With r2SCAN meta-GGA, we obtain for Zn6GaAl5 in #65 a real permittivity ε′ at 633 nm of -20 and an ε2 at 633 nm of 32.